Calculations on the (Al_Zn–Sn_Zn) defect complex in zinc monoxide (charge +1, Cs symmetry, local vibrational mode: the 3rd highest of 7) with DFT (r2SCAN) (remark: its lab check passed, but had no case like this; the structure may be metastable in r2SCAN) yield a harmonic vibrational frequency of 691 cm^-1.

With DFT-PBEsol, we obtain for diffusion of the interstitial O along the coincidence interface of IrAl(110) with Ta-terminated WC-type TaN(0001) (9:16 lattice match, 5.9° rotation, strains of -0.4% and -4.2% in TaN) (remark: the same calculation in r2SCAN missed its lab check; an idealized interface) a ΔE_seg (reference: same defect in bulk IrAl, negative = segregation favored) of -3.33 eV.

With hybrid DFT (HSE06), we obtain for La on Hf's site next to Sn on Hf's site in monoclinic HfO2 (P21/c) (in its lowest form at each charge) (remark: the pair may not be bound; its two charges lie on unlike sites or axes; not checked against measurements) a CTL (-1/-3) referenced to the valence band edge, cell volume changed hydrostatically by -1.5% of 4.890 eV, a CTL (-1/-3) referenced to the valence band edge, cell volume changed hydrostatically by +1.5% of 4.548 eV, a thermodynamic transition level ε(-1/-3) relative to the valence band maximum under -2% biaxial strain in the (001) plane of 4.914 eV, a thermodynamic transition level ε(-1/-3) relative to the valence band maximum under +2% biaxial strain in the (001) plane of 4.480 eV, a defect level E(-1/-3) − E_v, uniaxially stressed along [100] to -1% strain of 4.794 eV and a defect level E(-1/-3) − E_v, uniaxially stressed along [100] to +1% strain of 4.632 eV.

Calculations on the reaction CHCH(CH)O* → CHCHO* + CH* on Ir(100) with rev-vdW-DF2 (remark: not checked against measurements) yield a reaction energy for separately adsorbed reactants and products of -1.27 eV.

With binary-encounter-Bethe (BEB) theory on G0W0 levels//ωB97X-D3(BJ), we obtain for gaseous WO(OMe)2 (name: dimethoxooxotungsten) (remark: not checked against measurements) a total electron-impact ionization cross section at 50 eV of 15.4 Å², a total electron-impact ionization cross section at 70 eV of 16.5 Å², a total electron-impact ionization cross section at 100 eV of 16.3 Å², a total electron-impact ionization cross section at 200 eV of 13.4 Å², a total electron-impact ionization cross section at 500 eV of 8.08 Å² and a total electron-impact ionization cross section at 1000 eV of 4.96 Å².

Calculations on the band of the N-H stretch of weakly hydrogen-bonded NH bonded to three Al (one mode per cell) at the reacting site before the step O-H* + HfCl4 → O-HfCl3* + HCl on OH/H-terminated AlN(10-10) (one OH on each surface Al, one H on each surface N) (0.9 nm² surface cell) with HSE06-D3(BJ) yield a harmonic frequency of 3394 cm^-1.

With RPBE//r2SCAN+rVV10, we obtain for the reaction AsH3(g) → AsH2* + H* (dissociative adsorption; AsH2 goes to the Ge atom and H to the P atom) at the two atoms of one dimer (bare Ge and bare P) on clean Ge(001) 2×1 (2.56 nm² supercell) (remark: not checked against measurements; the adsorbed state is at another site) a binding energy before reaction (negative if bound) of -0.32 eV.

Calculations on a W vacancy near the interface of amorphous HfO2 on monolayer WSe2 (3.2 Å into the monolayer WSe2 from interface 2, at a site bonded to 6 Se, Fermi level at the VBM of monolayer WSe2, against bcc W) with HISS (remark: one site in one model; the carrier is trapped on other atoms nearby; a hybrid's energy for a metal is a doubtful reference; not checked against measurements) yield an E_f (q = -1) of 6.05 eV.

Calculations on Cl diffusion along the Σ5 (310)[001] symmetric tilt grain boundary in bcc W with DFT (r2SCAN) (remark: this method missed its lab check) yield an E_m of the Cl interstitial/interstitialcy along [001] of 1.06 eV and an E_m of the Cl interstitial/interstitialcy along [1-30] of 1.06 eV.

Calculations on an O atom (bonded to 3 Ga; 3.13 Å from the defect) at an O vacancy with one H 2.5 Å away (charge -1; as H on metal; the missing O was bonded to 3 Ga; the metals nearest to the vacant site are Ga at 1.1 Å, Ga at 1.6 Å, Ga at 2.5 Å, Ga at 3.1 Å and Ga at 3.4 Å) in a-Ga2O3 with HSE06 on r2SCAN geometries (remark: such values missed their lab check; a learned potential made the glass; metals trap two of the electrons) yield a C_Q (e²qQ/h) of ¹⁷O of 6.32 MHz.

With r2SCAN+rVV10, we obtain for octafluorocyclobutane adsorbed on bare Ta(110) (coverage 0.81 per nm², intact) (remark: this method missed its lab check) an adsorption energy (negative if bound) of -0.36 eV.

Calculations on SiH2Cl2 adsorbate on fluorinated hexagonal La2O3(0001), σ(F) = 15.0 nm⁻² (molecularly adsorbed at 0.83 per nm²) with r2SCAN+rVV10 (remark: one of several forms of this termination; the surface is metastable, as it has a lower form) yield an energy cost of deforming the surface to its adsorbed geometry of 0.03 eV, an adsorbate distortion energy of 0.02 eV, an interaction energy of the deformed adsorbate and surface of -0.65 eV, a nonlocal dispersion contribution to the adsorption energy of -0.30 eV, a ZPE change on adsorption of 0.03 eV and a highest-frequency harmonic mode of the adsorbate of 2316 cm^-1.

With HSE06 on r2SCAN geometries, we obtain for an In atom (bonded to 5 O; 3.49 Å from the defect) at an O vacancy with one H 2.5 Å away (charge -1; as H on metal; the missing O was bonded to 1 In and 2 Zn; the metals nearest to the vacant site are Zn at 1.2 Å, In at 1.9 Å, Zn at 2.8 Å, Ga at 3.1 Å and Ga at 3.4 Å) in amorphous InGaZnO4 of low density (5.24 g/cm³) (remark: such values missed their lab check, which had only other elements; a learned potential made the glass; metals trap two of the electrons, and in HSE06 such forms are almost never as stable as charge +1) a C_Q(¹¹⁵In) of -313 MHz.

Calculations on an isolated 2.2 nm thick (111) slab of nickel (#225) (at 300 K, for charge transport in the [1-21] direction in a slab of 11 atomic planes) with DFT-PBEsol (remark: not checked against measurements) yield a ballistic-limit G/W (chemical potential shift Δμ = -0.2 eV) of 43.9 G₀/nm, a ballistic-limit G/W (chemical potential shift Δμ = -0.1 eV) of 43.7 G₀/nm, a ballistic-limit G/W (chemical potential shift Δμ = +0.1 eV) of 45.6 G₀/nm and a ballistic-limit G/W (chemical potential shift Δμ = +0.2 eV) of 40.5 G₀/nm.

Calculations on NH2OH binding to [Cu(NH2OH)2(H2O)4]²⁺ in water (giving [Cu(NH2OH)3(H2O)3]²⁺ + H2O) (ligand, in any protonation state: hydroxylamine) with r2SCAN-D4/SMD//B3LYP-D4 with 12 explicit outer waters (remark: the same calculation in ωB97M-V/SMD missed its lab check; the method's mean absolute error on like measurements is 2.9 log units) yield a log₁₀ K_bind (25 °C) of 4.4.

With TASK, we obtain for near-interfacial V_O defect with one N atom added, a-La2O3 on a-SiO2 (0.5 Å deep in a-La2O3, measured from interface 1) (remark: one site in one model; the glass itself may hold the carrier; includes a wider rearrangement of the stack; the same calculation in HSE06 missed its lab check) a thermodynamic charge-state transition energy (+2/+1) measured from the valence band top of amorphous La2O3 of 0.88 eV.

Calculations on (benzene)(1,3-cyclohexadiene)ruthenium adsorbed on bare β-Mo2N(001) (molecularly adsorbed at 0.69 per nm²) with r2SCAN+rVV10 (remark: partly dissociated, with a bond stretched by over 18%; the surface is metastable, as it has a lower form) yield an energy cost of deforming the surface to its adsorbed geometry of 1.19 eV, an adsorbate distortion energy of 6.72 eV and an interaction energy of the deformed adsorbate and surface of -11.49 eV.

Calculations on the reaction InCH3(g) → InCH3* (adsorption of a growth species) on clean InN(0001)-(2×2) surface with In adatoms (1.30 nm² supercell) with r2SCAN+rVV10 (remark: not checked against measurements) yield an adsorption energy E_ads (negative if bound) of -2.63 eV.

Calculations on the reaction Hf(CH3O)(MeCp)(CH3)* → Hf(MeCp)(CH3)* + CH3O* on Si-terminated HfSi(210) (axes b < c < a) with rev-vdW-DF2 yield a TS Hf···O distance (bond cleavage) of 3.09 Å, an imaginary frequency of the transition state (magnitude, rigid slab) of 93 cm^-1, a net charge on the adsorbate at the saddle point (Bader partitioning) of -0.35 e and a ZPE(TS) − ZPE(reactant state) of -0.04 eV.

With rev-vdW-DF2, we obtain for SiH3SiHSiH3 on the Si-terminated (111) facet of TiSi2 (C54 structure) after preadsorption of 1.7 C6H6 per nm² (supercell area of 1.82 nm²) (remark: an adsorbate has partly split) a nearest-neighbor distance from adsorbate Si to surface Si of 2.41 Å, a minimum adsorbate–surface Si–Ti distance of 2.64 Å, a minimum adsorbate–surface H–Ti distance of 1.89 Å, a longest silicon-hydrogen bond length in the adsorbate of 1.64 Å and a longest silicon-silicon bond length in the adsorbate of 2.80 Å.

With hybrid DFT (HSE06), we obtain for substitutional silicon (Si_Al) near the interface in an amorphous Al2O3-on-InGa3Zn2O8 stack, both layers amorphous (distance to interface 1 = 0.3 Å, in a-InGa3Zn2O8, O coordination number 5) (remark: one site in one model; shallow levels aren't counted) an equilibrium charge state over the entire bandgap of amorphous InGa3Zn2O8 of 1 e.

With r2SCAN+rVV10, we obtain for S-for-anion substituted P42/nmc Hf0.5Zr0.5O2, 1.56% of the anion sites (zero pressure, one Hf16Zr16O63S SQS) (remark: not checked against measurements) a VRH bulk modulus of 185 GPa and a Hill average of the shear modulus, μ_H of 47 GPa.

With optB88-vdW//rev-vdW-DF2, we obtain for Ni(PF3)4 on Ni-terminated δ-Ni2Si(100), axes b < a < c (remark: the same calculation in rev-vdW-DF2 missed its lab check on binding energies; some starts fell apart, so it may be short-lived) an adsorption Gibbs free energy ΔG_ads(T, p) at T = 200 °C and p = 10 Pa, harmonic approximation of 0.54 eV.

With HSE06 on r2SCAN geometries, we obtain for an O atom (bonded to 1 In, 2 Ga and 1 Zn; to 1 In, 1 Ga and 1 Zn without the defect; 3.27 Å from the defect) at an O vacancy holding one H (charge +1; as H on metal; the missing O was bonded to 2 Ga and 1 Zn; nearest metals Ga at 1.8 Å, Zn at 2.0 Å, Ga at 2.8 Å, Zn at 3.3 Å and Ga at 3.5 Å) in amorphous In-Ga-Zn oxide (In:Ga:Zn = 1:3:2) (remark: such values missed their lab check; a learned potential made the glass; includes a lasting rearrangement of the glass; the sign means little, as η is near 1) a C_Q (e²qQ/h) of ¹⁷O of 2.51 MHz.

With DD-PBE0 on HSE06 geometries, we obtain for the point defect Ru_Zr in monoclinic zirconium oxide (charge +1, spin 3/2, about C1 symmetry, nucleus: O with 1 Ru at 1.87 Å and 2 Zr at 2.15 to 2.23 Å, 1.87 Å from the atom with the most spin) a ¹⁷O A_iso of -5.61 MHz, an anisotropic part b of the ¹⁷O hyperfine interaction (A∥ = a_iso + 2b) of 6.57 MHz, a ¹⁷O nuclear quadrupole coupling e²Qq/h of -4.53 MHz and a Voronoi spin population of the atom of 0.211 electrons.

Calculations on the monoanion [Sb(C6H5O7)(OH)3]⁻ in water solution (octahedral, singlet, ligand bound by 1 alcohol O and 2 carboxyl O, protonated at carboxyl O; ligand, in any protonation state: citrate) with B3LYP-D4/C-PCM with 12 explicit outer waters yield an average Sb–O_alc distance of 2.016 Å, an average distance from antimony to the coordinated carboxyl oxygen of 2.119 Å, a ⟨r(Sb–O_OH)⟩ of 1.965 Å, a number of solute–outer water hydrogen bonds with the solute as donor of 3 and a total number of HBs accepted from the outer solvating waters of 8.

Calculations on an O atom (bonded to 2 Ga and 1 Zn; 2.74 Å from the defect) at an O vacancy (charge +2; the missing O was bonded to 2 Ga and 1 Zn; nearest metals Ga at 2.7 Å, Ga at 3.2 Å, Ga at 3.3 Å, Zn at 3.4 Å and Ga at 3.5 Å) in amorphous Ga-Zn-O with Ga:Zn = 1:1 with DFT (r2SCAN) (remark: not checked against measurements; a learned potential made the glass; includes a lasting rearrangement of the glass; without the cell's charged background, about 0.2 eV higher per unit of positive charge; with the core hole its sign may differ) yield an initial-state O 1s core-level shift (CLS) from the mean O binding energy in the defect-free film of 0.30 eV and a ΔE_B(O 1s, initial state) with respect to the same site in the defect-free cell of 0.21 eV.

Calculations on the reaction La* + 3 Cl* + 2 HBr(g) → La vacancy + LaClBr2(g) + 2 HCl(g) at a top La atom (originally bonded to 8 Cl) on LaCl3(10-10) slab (1.96 nm² supercell) with RPBE//r2SCAN+rVV10 (remark: r2SCAN+rVV10 missed its lab check on which materials etch) yield an overall reaction energy, normalised to the number of atoms removed of 2.12 eV.

Calculations on the reaction O-WF5* + glycol → O-WF4(OCH2CH2OH)* + HF (co-reactant's ligand exchange; following O-H* + WF6 → O-WF5* + HF; the grafted W is bonded to one O of the surface) on α-cristobalite SiO2(101) with a single-silanol density of 4.9 nm⁻² (cell area 1.63 nm²) with r2SCAN+rVV10 yield a ΔZPE (adsorbed reactants → transition state) of -0.07 eV, a ΔZPE‡ relative to the separated reactants of 0.00 eV, a ΔZPE of adsorption prior to reaction of 0.08 eV and a zero-point contribution to the reaction energy, with reactants and products each at infinite separation of -0.04 eV.

With DFT (r2SCAN), we obtain for a Zn atom (bonded to 5 O; 3.63 Å from the defect) at an O vacancy with one H 2.6 Å away (charge -1; as H on metal; the missing O was bonded to 3 In and 1 Zn; the metals nearest to the vacant site are Ga at 1.7 Å, In at 1.7 Å, In at 2.5 Å, In at 2.9 Å and Zn at 3.2 Å) in a-In–Ga–Zn–O with cation ratio In:Ga:Zn = 4:1:1 (remark: not checked against measurements; a learned potential made the glass; metals trap two of the electrons, and in HSE06 such forms are almost never as stable as charge +1; without the cell's charged background, about 0.2 eV higher per unit of positive charge; with the core hole its sign may differ) an initial-state Zn 1s core-level shift (CLS) from the mean Zn binding energy in the defect-free film of -0.08 eV and a ΔE_B(Zn 1s, initial state) with respect to the same site in the defect-free cell of 0.01 eV.

Calculations on the reaction AsH3(g) + Cl* → AsH2* + HCl(g) (exchange with a surface group; the molecule's H atom bonds to the surface group's Cl atom, and the rest of the molecule stays on the surface) at a surface Ga atom on otherwise clean GaSb(110) surface (adjacent Sb-H group, surface supercell of 1.58 nm²) with transition-state theory on HSE06-D3(BJ)//r2SCAN+rVV10 (remark: not checked against measurements; the products lie above the transition state) yield a log rate (base 10, s⁻¹ per free site) with the gas at 1 Torr as the initial state, at 400 °C of 3.9, a log rate (base 10, s⁻¹ per free site) with the gas at 1 Torr as the initial state, at 550 °C of 3.9, a log rate (base 10, s⁻¹ per free site) with the gas at 1 Torr as the initial state, at 700 °C of 3.8, a log10 of the rate constant in s⁻¹ from the adsorbed state at 400 °C of 7.3, a log10 of the rate constant in s⁻¹ from the adsorbed state at 550 °C of 8.4 and a log10 of the rate constant in s⁻¹ from the adsorbed state at 700 °C of 9.2.

Calculations on an O atom (bonded to 4 Zn; 2.75 Å from the defect) at an O vacancy with one H 3.7 Å away (charge -1; as H on metal; the missing O was bonded to 1 In, 1 Ga and 2 Zn; the metals nearest to the vacant site are Zn at 1.6 Å, In at 2.0 Å, In at 2.2 Å, Zn at 2.3 Å and Ga at 3.0 Å) in a-In–Ga–Zn–O with cation ratio In:Ga:Zn = 4:2:3 with LAK on r2SCAN geometries (remark: such values missed their lab check; a learned potential made the glass; it may ionize in a larger cell; metals trap two of the electrons, and in HSE06 such forms are almost never as stable as charge +1) yield a C_Q (e²qQ/h) of ¹⁷O of 0.40 MHz.